First-principles data

Calculations on an O atom (bonded to 3 In; 2.66 Å from the defect) at interstitial H (charge +1; as a hydroxyl; nearest metals In at 2.6 Å, In at 2.7 Å, In at 2.7 Å, Zn at 2.7 Å and Zn at 3.6 Å) in underdense amorphous InGaZnO4 of density 5.24 g/cm³ with r2SCAN (remark: such values missed their lab check; a learned potential made the glass) yield a ¹⁷O NMR quadrupolar coupling parameter C_Q of -4.93 MHz and an EFG asymmetry parameter η of 0.73.

With LAK on r2SCAN geometries, we obtain for an O atom (bonded to 1 In, 2 Ga and 1 Zn at 1.88 to 2.32 Å) in a-InGaZnO (In:Ga:Zn = 1:1:2) (quenched sample no. 1, free of defects) (remark: such values missed their lab check; a learned potential made the glass) a ¹⁷O NMR quadrupolar coupling parameter C_Q of -2.39 MHz.

With HSE06 on r2SCAN geometries, we obtain for an O atom (bonded to 4 In; 3.08 Å from the defect) at interstitial H (charge -1; as a hydroxyl; nearest metals In at 2.5 Å, In at 2.6 Å, In at 2.6 Å, In at 2.7 Å and Zn at 3.4 Å) in a-InGaZnO (In:Ga:Zn = 5:1:3) (remark: such values missed their lab check; a learned potential made the glass; it may ionize in a larger cell; metals trap two of the electrons, and in HSE06 such forms are almost never as stable as charge +1; includes a lasting rearrangement of the glass) a ¹⁷O NMR quadrupolar coupling parameter C_Q of 2.83 MHz.

With HSE06 on r2SCAN geometries, we obtain for an O atom (bonded to 4 Zn; 2.77 Å from the defect) at interstitial H (charge +1; as a hydroxyl; nearest metals Ga at 2.3 Å, Zn at 2.3 Å, Ga at 2.4 Å, Ga at 2.6 Å and Zn at 2.8 Å) in non-crystalline Ga-Zn oxide of metal composition Ga:Zn = 1:1 (remark: such values missed their lab check; a learned potential made the glass) a ¹⁷O NMR quadrupolar coupling parameter C_Q of -2.94 MHz.